r2SCAN predicts that Cu as a dilute alloying solute in fct iron platinum (remark: it replaces Fe; with a chemical potential of -0.43 eV for the replaced atom) has a solution energy relative to the elemental solute of -0.14 eV.
r2SCAN gives dilute O incorporated on the B sublattice in τ-boride Ni₂₁Ta₂B₆ (remark: with a chemical potential of -1.04 eV for the replaced atom) a solution energy relative to the elemental solute of 0.20 eV.
r2SCAN predicts that Rh as a dilute alloying solute in AlCuY (space group P6̄2m, #189) (remark: it replaces Cu; with a chemical potential of -0.52 eV for the replaced atom) has a solution energy relative to the elemental solute of -1.88 eV.
r²SCAN+rVV10 predicts that V as a dilute alloying solute in orthorhombic palladium diselenide (space group Pbca, #61) (remark: it replaces Pd; with a chemical potential of -0.94 eV for the replaced atom) has a solution energy relative to the elemental solute of -1.56 eV.
r2SCAN predicts that Ni as a dilute alloying solute in Y₅Ge₃ (space group P6₃/mcm, #193) (remark: it replaces Ge; with a chemical potential of -2.47 eV for the replaced atom) has a solution energy relative to the elemental solute of -0.11 eV.
r2SCAN predicts that In as a dilute alloying solute in Sc₅Si₃ (space group P6₃/mcm, #193) (remark: it replaces Si; with a chemical potential of -2.16 eV for the replaced atom) has a solution energy relative to the elemental solute of -0.90 eV.
r2SCAN predicts that Ga as a dilute alloying solute in Rh₂SrGe₂ (space group I4/mmm, #139) (remark: it replaces Ge; with a chemical potential of -1.63 eV for the replaced atom) has a solution energy relative to the elemental solute of -1.55 eV.
r2SCAN predicts that Au as a dilute alloying solute in SnCu₃ (space group P6₃/mmc, #194) (remark: it replaces Sn; with a chemical potential of 0.0 eV for the replaced atom) has a solution energy relative to the elemental solute of -0.21 eV.